Ca3GaAs3 (space group Pnma)
functional: DFT-r2SCAN
D_calc: 4.01 g/cm³
ΔE vs. competing phases: -22 meV per atom
cohesive energy E_c: 3.73 eV/atom
experiment: density 4.02 g/cm³ (orthorhombic, calculated from X-ray cell)

Zr₃Ga₂N (space group #213)
functional: DFT-r2SCAN
D_calc: 7.20 g/cm³
ΔE vs. competing phases: 135 meV per atom
cohesive energy E_c: 5.59 eV/atom
density of states at the Fermi energy: 0.51 per eV per atom

La2YO3 (space group P-3m1)
functional: DFT-r2SCAN
D_calc: 7.19 g/cm³
ΔE vs. competing phases: 65 meV per atom
cohesive energy E_c: 6.50 eV/atom
density of states at the Fermi energy: 0.48 per eV per atom

CuIn3P2Te2 (space group P-4m2)
functional: DFT-r2SCAN
D_calc: 5.39 g/cm³
ΔE vs. competing phases: 12 meV per atom
cohesive energy E_c: 3.16 eV/atom

Ho6HgS4 (space group Cmcm)
functional: r²SCAN+rVV10
D_calc: 8.86 g/cm³
ΔE vs. competing phases: -10 meV per atom
density of states at the Fermi energy: 0.48 per eV per atom

Zr₁₂AgAl₃ (space group #123)
functional: DFT-r2SCAN
D_calc: 6.33 g/cm³
ΔE vs. competing phases: 26 meV per atom
cohesive energy E_c: 5.34 eV/atom
density of states at the Fermi energy: 0.91 per eV per atom

hexagonal YGaO₃ (space group #185)
functional: DFT-r2SCAN
D_calc: 5.58 g/cm³
ΔE vs. competing phases: 38 meV per atom
cohesive energy E_c: 6.09 eV/atom

SnTe₂ (space group #164)
functional: r²SCAN+rVV10
D_calc: 6.42 g/cm³
ΔE vs. competing phases: 50 meV per atom
cohesive energy E_c: 2.97 eV/atom
density of states at the Fermi energy: 0.32 per eV per atom

Mn₃Si₂Se₆ (space group #163)
functional: DFT-r2SCAN
D_calc: 4.67 g/cm³
ΔE vs. competing phases: 9 meV per atom
cohesive energy E_c: 3.83 eV/atom

monoclinic MgWO₄
functional: r²SCAN+rVV10
D_calc: 6.96 g/cm³
ΔE vs. competing phases: -110 meV per atom
cohesive energy E_c: 6.30 eV/atom
experiment: density 6.89 g/cm³

La₂MgGeO₆ (space group #14)
functional: DFT-PBEsol
D_calc: 6.70 g/cm³
ΔE vs. competing phases: -33 meV per atom

TaW₃ (space group #71)
functional: r²SCAN+rVV10
D_calc: 18.77 g/cm³
ΔE vs. competing phases: 5 meV per atom
cohesive energy E_c: 8.48 eV/atom
density of states at the Fermi energy: 0.34 per eV per atom

LaAu8Bi3 (space group R3m)
functional: DFT-r2SCAN
D_calc: 14.81 g/cm³
ΔE vs. competing phases: 51 meV per atom
cohesive energy E_c: 3.42 eV/atom
density of states at the Fermi energy: 0.23 per eV per atom

BiInS4 (space group P2/m)
functional: r²SCAN+rVV10
D_calc: 5.37 g/cm³
ΔE vs. competing phases: 271 meV per atom
cohesive energy E_c: 3.16 eV/atom

Ca2Ho3Se6 (space group C2/m)
functional: r²SCAN+rVV10
D_calc: 6.07 g/cm³
ΔE vs. competing phases: 4 meV per atom
density of states at the Fermi energy: 0.23 per eV per atom

wurtzite-derived orthorhombic ZnSnN₂ (space group #33)
functional: DFT-r2SCAN
D_calc: 6.54 g/cm³
ΔE vs. competing phases: -71 meV per atom
cohesive energy E_c: 3.67 eV/atom